Calculated properties

At the PBEsol level, CuGaSi (space group P4/nmm) shows a DOS within ~0.2 eV of EF of 0.292 states/eV per atom. According to LDA, CrWB2 (space group Amm2, no. 38) has a theoretical density of 11.74 g cm⁻³, a ⟨dNN⟩ of 2.008 Å, an a of 2.972 Å, a b lattice parameter of 3.026 Å, a c lattice constant of 8.100 Å and an average distance from the Cr site to its 7 nearest neighbors of 2.241 Å. At the PBE level, WPtSi (space group Pnma) shows a DOS within ~0.4 eV of EF of 0.572 states/eV per atom. According to BLYP, SnGe7Si4 (space group P3m1, no. 156) ((0001)-plane biaxial strain: +2%) has a strain energy per atom of 8.205 meV/atom and a half-trace of the in-plane stress tensor (compression negative) of 2.498 GPa. According to PBEsol, TaNi3Cu3Ga (space group Pmmm, no. 47) has a DOS within ~0.2 eV of EF of 0.952 states/eV per atom. According to rVV10, PbSiSb2 (space group R3m, no. 160) has a theoretical density of 5.472 g cm⁻³, a ⟨dNN⟩ of 2.728 Å, an a of 4.238 Å, a c lattice constant of 28.03 Å and an average Sb-site bond length (first coordination sphere) of 2.688 Å. At the PET-OMAD-S (machine-learned potential) level, GeS2 (space group Pa-3) (remark: doubtful: it includes the strain energy of another functional's geometry) shows a structural energy difference relative to the P42/nmc form of 283.7 meV/atom. At the LDA level, Ga2Al3PSb4 (space group R3m, no. 160) (remark: doubtful: the gap is so narrow that the bands may be crossed or inverted) shows a computed minimum vertical band gap of 0.056 eV. At the LAK level, a sheet of yttrium iodide (fixed BiI3 cell) shows a conduction band minimum below the vacuum level of 3.25 eV. According to AM05, silicon carbide (space group P3m1, no. 156) (remark: doubtful: it includes the strain energy of another functional's geometry) has a structural energy difference relative to the P63mc form of 0.98 meV/atom. According to revPBE, TaWTe4 (space group P-6m2) has a DOS within ~0.2 eV of EF of 0.523 states/eV per atom. At the PBE level, NbTi3Si2Ge2 (space group Pm, no. 6) shows an atomic volume of 15.7 A^3/atom. At the PBEsol level, Cd8Se5Te3 (space group P3m1, no. 156) ((0001)-plane biaxial strain: -2%) shows an a of 4.326 Å, a c lattice constant of 29.38 Å, a theoretical density of 5.850 g cm⁻³, a ⟨dNN⟩ of 2.664 Å, a minimum distance from Te to its nearest neighbors of 2.751 Å and a longest Te–X distance (X = first-shell neighbor) of 2.809 Å. At the PBE+U level, Er2GdOsGe3 (space group Cmcm, no. 63) (remark: 4f levels left out) shows a computed band gap on the k-point mesh, which may exceed the true gap (0 if below 0.1 eV) of 0.00 eV. According to rVV10, InAlBN3 (space group P-3m1, no. 164) (fixed GaAlBN3 cell) has a ⟨dNN⟩ of 1.936 Å and an average distance from the In site to its 3 nearest neighbors of 2.809 Å. At the PBEsol level, Ga3Al2BN6 (space group Cm, no. 8) shows a computed minimum vertical band gap of 2.966 eV.